Compound	Case	Method	Remark	Result
Si dangling bond with two Si and one O back bonds near the Si(001)/HfO<sub>2</sub> interface	top interface HfO<sub>2</sub>/Si(001), no. 1, 0.5 Å on the Si side	HSE06	one site in one model; this method failed its lab check	Fermi energy relative to the Si VBM at which charge states +1 and 0 are equally stable 0.29 eV; Fermi energy relative to the Si VBM at which charge states 0 and -1 are equally stable 1.03 eV
N on Si's site near the interface of Al2O3 on Si(001)	top interface Al<sub>2</sub>O<sub>3</sub>/Si(001), no. 1, 3.5 Å on the Si side	TASK	one site in one model; the same calculation in HSE06 missed its lab check	Fermi energy relative to the Si VBM at which charge states 0 and -1 are equally stable 0.81 eV